r²SCAN gives BaBe13 in P-3, trigonal (remark: with most of the surface rearranged) an elongation of the equilibrium shape of 1, a flatness of the equilibrium shape of 2.13, a share of the equilibrium shape on its main form of face of 54 %, a mean surface energy of the equilibrium shape of 1.11 J/m² and a share of the equilibrium shape on {100} of 7 %.
r²SCAN gives O6OsRa2 in Pnnm, orthorhombic an elongation of the equilibrium shape of 1.08, a flatness of the equilibrium shape of 1.35, a share of the equilibrium shape on its main form of face of 36 %, a mean surface energy of the equilibrium shape of 0.52 J/m², a formation energy of a 5 nm particle of -1.985 eV per atom and a sphericity of the equilibrium shape of 0.91.
r²SCAN gives LiNb2O5 in Cmcm, orthorhombic an elongation of the equilibrium shape of 1.07, a flatness of the equilibrium shape of 1.04, a share of the equilibrium shape on its main form of face of 23 %, a mean surface energy of the equilibrium shape of 0.90 J/m², a formation energy of a 5 nm particle of -2.662 eV per atom and a sphericity of the equilibrium shape of 0.95.
r²SCAN predicts that K2OsF6 in P-3m1 has an elongation of the equilibrium shape of 1, a flatness of the equilibrium shape of 1.19, a share of the equilibrium shape on its main form of face of 45 %, a mean surface energy of the equilibrium shape of 0.23 J/m², a formation energy of a 5 nm particle of -2.491 eV per atom and a sphericity of the equilibrium shape of 0.92.
r²SCAN gives MgZr3N4 in I4/mmm an elongation of the equilibrium shape of 1, a flatness of the equilibrium shape of 1.03, a mean surface energy of the equilibrium shape of 1.55 J/m², a formation energy of a 5 nm particle of -1.642 eV per atom and a sphericity of the equilibrium shape of 0.81.
r²SCAN+rVV10 predicts that TaW7 in Im-3m, cubic has an elongation of the equilibrium shape of 1, a flatness of the equilibrium shape of 1, a share of the equilibrium shape on its main form of face of 52 %, a mean surface energy of the equilibrium shape of 3.99 J/m², a formation energy of a 5 nm particle of 0.440 eV per atom and a sphericity of the equilibrium shape of 0.96.
r²SCAN+rVV10 gives Nd6Zn5 in Immm, orthorhombic an elongation of the equilibrium shape of 1.01, a flatness of the equilibrium shape of 1.01, a share of the equilibrium shape on its main form of face of 24 %, a mean surface energy of the equilibrium shape of 1.12 J/m², a formation energy of a 5 nm particle of -0.030 eV per atom and a sphericity of the equilibrium shape of 0.96.
r²SCAN gives KN9O2Zr10 in P-3m1, trigonal an elongation of the equilibrium shape of 1.
r²SCAN gives Mo5P6 in P-62m, hexagonal an elongation of the equilibrium shape of 1, a flatness of the equilibrium shape of 1, a share of the equilibrium shape on its main form of face of 39 %, a mean surface energy of the equilibrium shape of 1.80 J/m², a formation energy of a 5 nm particle of -0.313 eV per atom and a sphericity of the equilibrium shape of 0.97.
r²SCAN predicts that B10NiY2 in Pbam, orthorhombic has an elongation of the equilibrium shape of 1.02, a flatness of the equilibrium shape of 1.03, a share of the equilibrium shape on its main form of face of 49 %, a mean surface energy of the equilibrium shape of 1.76 J/m², a formation energy of a 5 nm particle of -0.423 eV per atom and a sphericity of the equilibrium shape of 0.86.
r²SCAN+rVV10 predicts that As3Nd4Se in I4/mmm, tetragonal has an elongation of the equilibrium shape of 1.03, a flatness of the equilibrium shape of 1, a share of the equilibrium shape on its main form of face of 67 %, a mean surface energy of the equilibrium shape of 0.82 J/m², a formation energy of a 5 nm particle of -1.731 eV per atom and a sphericity of the equilibrium shape of 0.81.
r²SCAN+rVV10 gives BeS5Zn4 in I-4m2, tetragonal an elongation of the equilibrium shape of 1, a flatness of the equilibrium shape of 1.01, a share of the equilibrium shape on its main form of face of 69 %, a mean surface energy of the equilibrium shape of 0.68 J/m², a formation energy of a 5 nm particle of -0.901 eV per atom and a sphericity of the equilibrium shape of 0.90.